When the band of the O-H stretch of OH bonded to three Mg (4 modes per cell) at the reacting site before the step O-H* + SiMe3(NMe2) → O-SiMe3* + HNMe2 on hydroxylated MgO(111), with 13.1 bridging OH per nm² (0.9 nm² cell) is calculated with GGA-PBEsol (remark: not checked against measurements; rough, from few k-points), the infrared intensity (per cell, summed over both in-plane directions) is 0.0 km/mol.